Calculated properties

[SevenNet-l3i5+D3(BJ) (machine-learned potential)] orthorhombic Ca4BiAsO [Cmcm, #63]: G_Hill = 18.34 GPa, Hill-averaged Young's modulus = 49.24 GPa, maximum phonon frequency at Γ (simulation cell) = 407.1 cm-1, energy of mixing ΔE_mix (reference states: Ca4Bi2O and Ca4As2O, both in space group I4/mmm) = 23.14 meV atom⁻¹, Poisson's ratio ν_H in the Hill approximation = 0.342, polycrystalline longitudinal sound velocity = 4.127 km s⁻¹
[DFT (r2SCAN)] Co3Pd [P63/mmc], (0001) surface, 8.2 Å film: DOS within ~0.2 eV of E_F = 0.696 states/eV per atom, highest spin moment of any atom = 2.073 μB
[r2SCAN+D4] tetragonal ThAsS [P4/nmm, #129]: DOS within ~0.2 eV of E_F = 0.318 states/eV per atom
[hybrid DFT (HSE06)] tetragonal RuRh2Pd [P4/mmm, #123], Au on the Ru site, 1 of 8 replaced: DOS within ~0.4 eV of E_F = 0.861 states/eV per atom
[hybrid DFT (HSE06)] rhombohedral ZnAl2SnO6 [R3, #146], Sb on the Sn site, 1 of 4 replaced: lattice parameter a = 5.035 Å, unit cell dimension c = 13.32 Å, avg. dopant–NN distance (6 neighbors) = 2.108 Å, per-atom volume change ΔV/V_0 = 0.396 %
[mBEEF] BeCdSn2As4 [I-42m], Li substituting for Be, 1 in 5: calculated largest energy gap near the Fermi level = 0.242 eV, calculated HOMO-LUMO energy gap ΔE_HL = 0.000 eV
[DFT (LDA)] monoclinic Ag8Al3 [C2/m, #12], neutral Ag vacancy (site 2 of 4), 33-site supercell, μ_Al at the Al-rich limit (remark: doubtful: it includes the strain energy of another functional's geometry): formation energy = 0.94 eV
[DFT (PBEsol)] tetragonal BaMg2Si2(100) surface [I4/mmm, #139], 13.8 Å thick film: surface energy = 0.95 J/m^2
[optB86b-vdW] trigonal SiBi4Te7 [P-3m1, #164], Sn on the Bi site (site 1 of 2), 1 of 16 replaced: calculated largest energy gap near the Fermi level = 0.351 eV, calculated HOMO-LUMO energy gap ΔE_HL = 0.000 eV
[DFT (r2SCAN)] AuInTe2, neutral Te on the In site in a sheet, 32-site supercell, all Δμ = 0 relative to the elemental phases: formation energy = 2.55 eV
[MACE-MPA-0 (machine-learned potential)] cubic PdAsS [P2_13, #198], Te on the S site, 1 of 8 replaced: substitution energy E_sub = 0.38 eV
[DFT (r2SCAN)] Cr3MoB4 [Cm]: density = 6.953 g cm⁻³, mean distance to the closest neighbouring atom = 1.984 Å, lattice parameter a = 5.957 Å, b-axis lattice constant = 5.908 Å, unit cell dimension c = 4.275 Å, ∠(a, c) of the conventional cell = 110.4 degrees
[DFT (r2SCAN)] monoclinic CoNiB2 [Pm, #6]: atomic volume = 7.8 Å3/atom
[SG4] rhombohedral GeSi7 [R-3m, #166], Sb on the Si site (next to 6 Si), 1 of 28 replaced: substitution energy E_sub = 0.36 eV
[r2SCAN+D3(BJ)-ATM] tetragonal Ti3WAl2 [P4/mmm, #123]: DOS within ~0.4 eV of E_F = 0.641 states/eV per atom
[DFT (PBEsol)] hexagonal Zr3Ru2NiGa3 [P-62m, #189] (remark: without LO-TO splitting): highest Γ-point phonon frequency = 238 cm-1
[SCAN] monoclinic Na3LiMn2Br4Cl4 [Pm, #6] (remark: doubtful): directional harmonic mean hole mass ⟨1/m_h*⟩⁻¹ = 1.871 m0
[hybrid DFT (HSE06)] monoclinic Be2HgZn3Te6 [Cm, #8], S on the Te site (site 6 of 6), 1 of 18 replaced: substitution energy E_sub = -0.38 eV
[HISS] cubic HfTiMoCo [F-43m, #216]: DOS within ~0.4 eV of E_F = 0.428 states/eV per atom
[TASK] orthorhombic InAlO3(100) surface [Pnma, #62], 7.9 Å thick film: VBM depth below vacuum = 6.75 eV
[DFT (PBEsol)] LaPdGe2, (001) film, about 9 Å thick: lattice parameter a = 4.349 Å, b-axis lattice constant = 17.29 Å, mean distance to the closest neighbouring atom = 2.652 Å, separation of the outermost nuclei along the surface normal = 6.765 Å
[r2SCAN+SOC] TaV2Ru [F-43m], (110) surface, 8.6 Å film: DOS within ~0.2 eV of E_F = 1.012 states/eV per atom
[DFT (LDA)] triclinic Y6NiBr10 [P-1, #2]: calculated E_g (direct) = 0.582 eV
[DFT (PBEsol)] hexagonal Ag3InGa3(0001) surface [P6_3/mmc, #194], 4.7 Å thick film: electron work function = 4.40 eV